Simulation summary

[r²SCAN] diamond (carbon), substitutional oxygen dopant, q = +1, 1 unpaired spin: displacement of O from the lattice site = 0.25 Å
[optB88-vdW//r²SCAN+rVV10] clean Cu(111), reaction [C4H9S]* + Ru(EtCp)2 → EtCp* + [C4H9S]Ru(EtCp) (Ru(EtCp)2 = bis(ethylcyclopentadienyl)ruthenium) at a full inhibitor layer of butanethiol (bound by BuSH → C4H9S* + ½ H2; 6.1 per nm²), A = 1.48 nm² per cell (remark: not checked against measurements; a surface atom is drawn up, over an unknown barrier; an inhibitor lifts off the surface, over an unknown barrier; includes a rearrangement of the surface; the top may be a constrained point on the way into the layer): transition-state energy (relative to the separated reactants) = 3.05 eV
[HSE06 ΔSCF on r²SCAN geometries] amorphous oxide with a metal composition of In:Ga:Zn = 5:1:3, O atom (neighbours Zn at 1.96 Å (which has 4 O), Zn at 2.09 Å (5 O), In at 2.16 Å (6 O), In at 2.18 Å (6 O)), quenched, defect-free, sample ID 1 (remark: not checked against measurements; a learned potential made the glass): core-level O 1s binding-energy shift (relative to its element's mean in the defect-free film) = 0.15 eV
[transition-state theory on r²SCAN+rVV10 (no better than guessing on published processes)] hydrogen-terminated silicon (100) (2×1, one hydrogen per dimer atom) compared to amorphous SiO₂ with 4.1 OH groups per square nanometer, initial uptake of SnCl4 with no inhibitor, at 10 Pa precursor (remark: this method missed its lab check on sticking probabilities; first steps on ideal surfaces, not a film's selectivity; one patch of a glass that a learned potential made; the limits are for a further step that takes 1 s or no time; the slab has a lower form; this approach missed its lab check on selectivity; uptake on H-terminated Si may be too low; uptake on SiO2 may be too low): lower limit of log10 of the uptake rate on H-terminated Si over that on SiO2 (250 °C) = -9.6, lower limit of log10 of the uptake rate on H-terminated Si over that on SiO2 (400 °C) = -7.4, lower limit of log10 of the uptake rate on H-terminated Si over that on SiO2 (550 °C) = -7.5, upper limit of log10 of the uptake rate on H-terminated Si over that on SiO2 (250 °C) = -6.2, upper limit of log10 of the uptake rate on H-terminated Si over that on SiO2 (400 °C) = -4.7, upper limit of log10 of the uptake rate on H-terminated Si over that on SiO2 (550 °C) = -3.7
[harmonic transition-state theory on rev-vdW-DF2] reaction Mo((CH3)3CN)2(N(CH3)2)2* → Mo((CH3)3CN)2(N(CH3)2)* + N(CH3)2* on Mo(110) precovered with 3.4 C2H5 per nm², in-plane cell area 1.75 nm² (remark: this method missed its lab check on clean surfaces' barriers; the barrier may be too high, as the path starts above the reactants' lowest state; may be too fast, as any rise to the separated fragments isn't counted): log10 of the reaction probability per collision from the gas (300 °C, if the layer doesn't block it) = 0.0
[harmonic transition-state theory on RPBE//rev-vdW-DF2] reaction Ni(tmeda)Cl* + AlH(CH3)2Cl* → Ni(tmeda)(CH3)Cl* + AlH(CH3)Cl* on Al/Ni-terminated NiAl(110), tmeda: tetramethylethylenediamine (remark: only an estimate, as no saddle converged; further bonds break past the saddle): log10 of the forward rate constant in s⁻¹ (200 °C, per site at unit coverages) = -4.0, log10 of the forward rate constant in s⁻¹ (300 °C, per site at unit coverages) = -1.0, log10 of the forward rate constant in s⁻¹ (400 °C, per site at unit coverages) = 1.1
[r²SCAN+SOC] MoNiP (P-62m), r2SCAN structure: ballistic conductance per area (across the (0001) plane) = 0.423 ×10¹⁵ S/m², ballistic conductance per area (across the (10-10) plane) = 0.451 ×10¹⁵ S/m², ballistic conductance per area (across the (11-20) plane) = 0.452 ×10¹⁵ S/m², ballistic conductance per area (across the (10-11) plane) = 0.441 ×10¹⁵ S/m²
[HSE06 (relaxed in HSE06)] V_O containing one H in amorphous In_3Ga_1Zn_1O_x, EF at the conduction band edge, referenced to half the total energies of O₂ and H₂ (remark: a learned potential made the glass; not checked against measurements; some of its traps are shallow in r2SCAN, and may ionise in a larger cell): standard deviation over sites of the formation energy (charge -1) = 0.66 eV
[rev-vdW-DF2] the reaction CH3C(O)CHC(CH2)O* → CH2C(O)CHC(CH2)O* + H* on Rh(211): C-H distance in the transition state (breaking bond) = 1.42 Å, magnitude of the transition state's imaginary frequency (rigid slab) = 774 cm-1, net Bader charge on the adsorbate in the transition state = -0.75 e, zero-point correction to the forward barrier = -0.15 eV
[r²SCAN-D4//ωB97X-D3(BJ)] ionizing electron–CF₃CHFCHF₂ collision in the gas phase that yields the CF₃CHF cation, a neutral CHF₂ fragment and 2 free electrons, parent molecule: 1,1,1,2,3,3-hexafluoropropane: thermochemical threshold energy at 0 K = 13.26 eV
[RPBE] Co substituting for Si at the coincidence interface of B20 CoSi(001) with bcc Ta(110), one antisite atom in 1.15 nm², cells matched 6:15 at the surfaces, in-plane twist 1°, Ta strains 2.7% and -3.2% (remark: not checked against measurements; an idealized interface, with no sites tried inside the Ta; a lower structure may exist; the interface was relaxed in a higher electronic state): segregation energy from a substitutional site in bulk CoSi (negative if bound) (most stable site) = -0.99 eV
[r²SCAN+rVV10] polar orthorhombic HfO₂ containing Si on 6.25% of cation sites and uncompensated V_O on 3.12% of O sites, zero stress, single Hf₃₀Si₂O₆₂ SQS, single domain, axis 1 ∥ long axis, axis 3 ∥ P (fluorite reference) (remark: not checked against measurements): piezoelectric constant d33 = -3.4 pm/V, piezoelectric constant d31 = -2.2 pm/V, piezoelectric constant d32 = -0.4 pm/V, piezoelectric constant d15 = -2.6 pm/V, piezoelectric constant d24 = 10.5 pm/V, piezoelectric constant d33,f of a clamped film (along c) = -4.23 pm/V